Computed values

1. HfNI (Pmmn): r²SCAN+D4 calculated minimum vertical gap between the valence and conduction bands 2.08 eV
2. KTlO (R3m, no. 160): hybrid DFT (HSE06) calculated minimum vertical gap between the valence and conduction bands 2.79 eV
3. K3NbO4 (P63mc, no. 186): DFT (r2SCAN) calculated minimum vertical gap between the valence and conduction bands 4.03 eV
4. BaSi2As2Te2 (Cccm, no. 66): hybrid DFT (HSE06) calculated minimum vertical gap between the valence and conduction bands 1.04 eV
5. Ca3PbTi4O12 (Pm): hybrid DFT (HSE06) calculated minimum vertical gap between the valence and conduction bands 2.99 eV, calculated electronic band gap Eg with SOC included 2.92 eV
6. SnCl3F (C2221, no. 20): hybrid DFT (HSE06) calculated minimum vertical gap between the valence and conduction bands 4.58 eV
7. IrReAs2Te2 (P21, no. 4): hybrid DFT (HSE06) calculated minimum vertical gap between the valence and conduction bands 1.09 eV, calculated electronic band gap Eg with SOC included 0.92 eV
8. Ba3SrNb2O9 (P63/m, no. 176): hybrid DFT (HSE06) calculated minimum vertical gap between the valence and conduction bands 5.18 eV
9. Li2TiWO6 (Pc, no. 7): hybrid DFT (HSE06) calculated minimum vertical gap between the valence and conduction bands 4.23 eV, calculated electronic band gap Eg with SOC included 4.19 eV
10. Cs2HgTe2 (I4/mmm, no. 139): hybrid DFT (HSE06) calculated minimum vertical gap between the valence and conduction bands 2.48 eV
11. Sr3As10P4 (P21/c, no. 14): hybrid DFT (HSE06) calculated minimum vertical gap between the valence and conduction bands 1.90 eV
12. YHO (P42/mmc, no. 131): DFT (r2SCAN) calculated minimum vertical gap between the valence and conduction bands 3.69 eV
13. CsPbBrF2 (P4mm): DFT (r2SCAN) calculated minimum vertical gap between the valence and conduction bands 3.24 eV
14. Nd2Ti2O7 (I4/mmm, no. 139): hybrid DFT (HSE06) (remark: 4f levels left out) calculated minimum vertical gap between the valence and conduction bands 3.99 eV
15. CaO2 (Pnma): hybrid DFT (HSE06) calculated minimum vertical gap between the valence and conduction bands 4.81 eV, theoretical density 3.13 g/cm3, energy relative to competing phases 139 meV/atom; vs lab value: CaO2 (I4/mmm): density 3.23 g/cm³
16. K2Si2O5 (Cc, no. 9): hybrid DFT (HSE06) calculated minimum vertical gap between the valence and conduction bands 6.25 eV